Compound & Symmetry & System & Method & Remark & Result \\
\hline
Sc2ZrO & Cmmm, orthorhombic & - & mBEEF & - & V/N 18 Å3/atom \\
(001) Y6Ru5Ag surface & Immm, orthorhombic & 14.3 Å film & r²SCAN+D3(BJ)+SOC & - & electronic density of states near the Fermi level (within about 0.2 eV) 0.733 states/eV per atom \\
Nb6Al7 & R-3m, rhombohedral & Co substitutional on Al (6-fold site), 1 in 28 & r2SCAN & - & substitutional energy -0.7 eV \\
Ba5Bi3 & P63/mcm, hexagonal & K substitutional on Ba (14-fold site), 1 in 20 & r2SCAN & - & unit cell dimension a 10.32 Å; unit-cell edge length c 7.870 Å; average distance from the dopant site to its 14 nearest neighbors 3.999 Å; ΔV_atom/V_atom -0.372 % \\
Cs2Sb2Al2O7 & P-3m1, trigonal & - & r2SCAN & - & V/N 20 Å3/atom \\
(010) Hg2ZnTe3 surface & Cc, monoclinic & 13.5 Å film & N12 & doubtful: it includes the strain energy of another functional's geometry & surface energy per unit area 0.1 J/m² \\
(110) NbCo3Al2 surface & P4/mmm, tetragonal & 7.8 Å film & HSE06 & doubtful: it includes the strain energy of another functional's geometry & surface energy per unit area 2.8 J/m² \\
LiVO2 & I41/amd, tetragonal & neutral O self-interstitial, 32-atom cell & r2SCAN & - & total spin moment per cell 0.013 μB; maximum atom-resolved spin moment 1.501 μB \\
(100) YMnSiN surface & P4/nmm, tetragonal & 7.2 Å film & HSE06 & - & calculated E_g 0.0 eV \\
Ba2MgSeO6 & Fm-3m & - & PBE0 & doubtful & calculated largest energy gap near the Fermi level 3.331 eV \\
Y2ZnGe & C2/m, monoclinic & - & PBEsol & - & V/N 22 Å3/atom \\
YFe2GeP & I4mm, tetragonal & S substitutional on P, 1 in 5 & HSE06 & - & substitutional energy 0.5 eV \\
(0001) Ti2Pt3Zn2 surface & R-3m, rhombohedral & 13.2 Å film & LDA & - & electron work function 4.7 eV \\
Co2PtNi2 & R-3m, rhombohedral & - & LDA & - & calculated E_g 0.0 eV \\
A15 Ta3Au & - & Bi substitutional on Ta, 1 in 24 & optB86b-vdW & - & electronic density of states near the Fermi level (within about 0.4 eV) 0.980 states/eV per atom \\
MgScPt & P31m, trigonal & Pd substitutional on Pt (next to 6 Mg and 3 Sc), 1 in 18 & r2SCAN & - & unit cell dimension a 7.092 Å; unit-cell edge length c 3.901 Å; average distance from the dopant site to its 9 nearest neighbors 2.744 Å; ΔV_atom/V_atom 0.015 % \\
BeHg3Te4 & P-43m, cubic & Ga substitutional on Hg, 1 in 12 & r2SCAN & - & calculated largest energy gap near the Fermi level 0.402 eV; calculated energy gap between occupied and unoccupied states 0.000 eV \\
ZrSn4S2Se8 & P3m1, trigonal & neutral Se-on-Sn antisite defect (site 1 of 4), 45-atom cell & r²SCAN+D3(BJ) & - & average outward breathing displacement of the defect's nearest neighbours -0.005 Å; maximum host-atom displacement 0.082 Å \\
CdAl4Sb2As2Se & Pm, monoclinic & - & PBEsol+D3 & - & strong-absorption onset (α = 10 μm⁻¹) 2.174 eV; spectral reflectance at 589 nm 36.31 %; index of refraction n for 589 nm light 3.990; extinction coefficient k at 589 nm 0.399; index of refraction n for 193 nm light 1.024; extinction coefficient k at 193 nm 2.271 \\
Zr2Ta3C5 & I4/mmm, tetragonal & neutral Ta vacancy (site 1 of 2), 50-atom cell & BEEF-vdW & - & electronic density of states near the Fermi level (within about 0.4 eV) 0.245 states/eV per atom \\
(110) Cs2Rh2NiS4 surface & Fmmm, orthorhombic & 10.1 Å film & PBEsol & doubtful: the gap is so narrow that the bands may be crossed or inverted & calculated E_g 0.1 eV \\
Cu2GeSTe2 & Cm, monoclinic & neutral Cu-on-Ge antisite defect, 30-atom cell, from the pure elements & PBEsol & - & formation energy E_f 0.3 eV \\
Rh3Pt & Pm-3m, cubic & Au substitutional on Rh, 1 in 24 & r2SCAN & - & substitutional energy 0.6 eV \\
Ti3Ru2Cu & P4/mmm & neutral Cu-on-Ti antisite (next to 8 Ru), 24-atom cell, from the pure elements & PBEsol & - & formation energy E_f 2.0 eV \\